compound & space group & system & theory & remark & result & experiment \\
\hline
LuGeO3 & P41212, tetragonal & - & r²SCAN & - & theoretical band gap 3.95 eV & - \\
Ba2CaB2N4 & C2/m & (110) surface & r2SCAN+rVV10 & may be polar & surface energy 0.93 J/m2 & - \\
Ag7Nb8O24 & Pm, monoclinic & - & r²SCAN & - & density 6.47 g/cm³; energy above competing phases 23 meV/atom; cohesive energy 5.70 eV/atom; states at Fermi level 0.11 per eV per atom & - \\
MgZn3O4 & P63mc & - & an optimally tuned hybrid (PBE-based) & - & tuned share of exact exchange at short range 28.9 %; spread of the Wannier function that it's tuned on 0.92 Å² & - \\
Fe4CoAs3Se & Cm, monoclinic & - & r²SCAN & - & net moment 1.36 μB/atom & - \\
In4PbBi3 & I4/mcm, tetragonal & - & r2SCAN+rVV10 & - & density 9.23 g/cm³; energy above competing phases 53 meV/atom; cohesive energy 2.64 eV/atom; states at Fermi level 0.41 per eV per atom & - \\
CoReN2 & P-6, hexagonal & - & r²SCAN & - & volume 10.7 Å³/atom & - \\
SrBi3Te4 & Pm-3m, cubic & - & r2SCAN+rVV10 & - & bulk modulus 50 GPa & - \\
Ga2Ti4N3 & P-3m1 & - & r²SCAN & - & energy of formation -1.40 eV/atom & - \\
Cs2RbTeF(001) slab & Imma, orthorhombic & alternative termination & r²SCAN & may be polar & surface energy 0.49 J/m2 & - \\
Ag8Cu8Al16GeS31 & Cm, monoclinic & - & r2SCANh & - & theoretical band gap 2.13 eV & - \\
SrO & P-3m1 & - & r²SCAN & - & bulk modulus 93 GPa & SrO (Fm-3m): bulk modulus 87.3 GPa (298 K, adiabatic) \\
LaNiN3 & C2/m, monoclinic & - & r²SCAN & - & density 4.97 g/cm³; energy above competing phases 45 meV/atom; cohesive energy 5.17 eV/atom & - \\
LiRuAlSi & P4mm, tetragonal & - & r²SCAN & - & energy of formation -0.46 eV/atom & - \\
CaTa8C8 & Cmmm & - & r²SCAN & - & net moment 0.00 μB/atom & - \\
ordered Hf0.5Ti0.5O2 & P2/c, monoclinic & - & the study of doping limits (r2SCAN, against HSE06's band edges) & - & p-type doping limit above the valence-band top 1.66 eV; n-type doping limit below the conduction-band bottom 0.23 eV & - \\
PbCu16In8B7Se31Cl & P1, triclinic & - & r2SCANh & - & energy of formation -0.41 eV/atom & - \\
CdI2-type iridium ditelluride & - & - & r2SCAN+rVV10 & - & density 10.17 g/cm³; energy above competing phases 37 meV/atom; cohesive energy 4.51 eV/atom; states at Fermi level 0.57 per eV per atom & density 10.3 g/cm³ (X-ray density) \\
Sm3Ru2In(010) slab & Cmcm, orthorhombic & - & r2SCAN+rVV10 & - & work function 3.63 eV & - \\
Ni2Pd4Pt3 & I4/mmm, tetragonal & - & r²SCAN & - & largest atomic moment 1.06 μB; magnetisation 0.43 T; size of the spin polarisation at Fermi level 62 %; lead of parallel spins over the best other order 15 meV per magnetic atom & - \\
Sr7Cu24PdO32 & Cmm2, orthorhombic & - & a learned potential, on a structure that the potential relaxed and DFT didn't & - & volume by a learned potential, on a structure that it relaxed and DFT didn't 13.00 Å³ per atom; formation energy by a learned potential, on a structure that it relaxed and DFT didn't -1.237 eV per atom; energy above rivals by a learned potential, on a structure that it relaxed and DFT didn't 55 meV per atom & - \\
Cs2SnSeS2 & C2/m, monoclinic & - & r2SCAN+rVV10 & - & net moment 0.00 μB/atom & - \\
CsTlGa2S4 & C2/c & - & HSE & - & theoretical band gap 3.33 eV & - \\
Ca6CrRuN6 & R3, rhombohedral & - & r²SCAN & the magnetic order is undecided & net moment 0.00 μB/atom & - \\